At the DD-PBE0 on r²SCAN geometries level, an added Li atom in a-SiOCN (11% H) (charge state +1, averaged over cells) (remark: not checked against measurements; the glass is a bond-switching model) shows a barrier to migrate 10 Å from its lowest site of 0.87 eV. At the r²SCAN+rVV10 level, Pd cluster with 3 atoms on W(110) (unreacted with the surface) (remark: this method missed its lab check) shows an energy of the heaped or upright form less the flat-lying form of 2.80 eV. At the HSE06 level, interstitial N in InGaZnO4 [P2/m] (with its cations ordered, in its lowest form at each charge) (remark: the supercell may bias an open shell's anisotropy; not checked against measurements) shows a change in formation energy at a hydrostatic volume change of -1.5% (charge 0) of 201 meV, a change in formation energy at a hydrostatic volume change of +1.5% (charge 0) of -194 meV, a change in formation energy at -2% biaxial strain in the (001) plane (charge 0) of 61 meV, a change in formation energy at +2% biaxial strain in the (001) plane (charge 0) of -36 meV, a change in formation energy at -1% strain under uniaxial stress along [100] (charge 0) of 27 meV and a change in formation energy at +1% strain under uniaxial stress along [100] (charge 0) of -26 meV. According to ωB97M-V//ωB97X-D3(BJ), the gas-phase dissociative electron attachment e⁻ + RuCpMe(CO) → RuMe(CO)⁻ + Cp (remark: not checked against measurements; a ground state's spin is unsure) has a thermochemical threshold energy at 0 K of 2.65 eV.